Simulation summary

formula	system	method	remark	result
hydroxylated α-cristobalite SiO<sub>2</sub>(101) (4.9 OH/nm², single silanols)	etch step (*O)3Si(NH2) + HCl(g) → (*O)3SiCl + NH3(g) (HCl replacing NH2), 1.63 nm² cell	HSE06-D3(BJ)//r2SCAN+rVV10	-	computed band gap of the thin slab before the reaction step, including surface states 6.96 eV; highest occupied level of the slab relative to the vacuum level before reaction -8.25 eV; position of the slab's lowest empty level prior to reaction, with the vacuum level set to zero -1.28 eV; computed band gap E<sub>g</sub> of the thin slab after reaction (surface states included, any gas-phase product removed) 7.70 eV; E<sub>HOMO</sub> − E<sub>vac</sub> of the slab (after the step, any gaseous product desorbed) -9.12 eV; lowest unoccupied orbital energy ε<sub>LUMO</sub> of the slab relative to E<sub>vac</sub> (post-step, any volatile product removed) -1.42 eV
Si(110), with one H on each top Si atom	etch step (*Si)(*SiH)2SiF + HCl(g) → (*SiH)2SiClF + *SiH (HCl breaking the Si-Si back bond), 1.25 nm² cell	HSE06-D3(BJ)//r2SCAN+rVV10	its k-points omit Γ, so the gap may be too wide	computed band gap of the thin slab before the reaction step, including surface states 2.51 eV; highest occupied level of the slab relative to the vacuum level before reaction -5.70 eV; position of the slab's lowest empty level prior to reaction, with the vacuum level set to zero -3.18 eV; computed E<sub>g</sub> of the thin slab at the TS, surface states included 2.32 eV; computed electronic band gap of the product-adsorbed thin slab, with surface states included 2.54 eV
amorphous Si<sub>3</sub>N<sub>4</sub> surface terminated with 4.3 NH<sub>2</sub> and 4.3 NH per nm²	etch step (*N)3Si(NH2) + HF(g) + HF(g) → (*N)3SiF + HF(g) + NH3(g) (HF replacing NH2, with a second HF as the proton's relay), at the Si that starts bonded to N at 1.72, N at 1.75, N at 1.77 and N at 1.77 Å, whose 1.72 Å bond breaks, 1.16 nm² cell	HSE06-D3(BJ)//r2SCAN+rVV10	its edge-sharing tetrahedra may be unusually reactive; one patch of a glass that a learned potential made; one site of one small amorphous model; the surface is metastable, as it has a lower form	computed band gap E<sub>g</sub> of the thin slab after reaction (surface states included, any gas-phase product removed) 4.51 eV; E<sub>HOMO</sub> − E<sub>vac</sub> of the slab (after the step, any gaseous product desorbed) -5.37 eV; lowest unoccupied orbital energy ε<sub>LUMO</sub> of the slab relative to E<sub>vac</sub> (post-step, any volatile product removed) -0.86 eV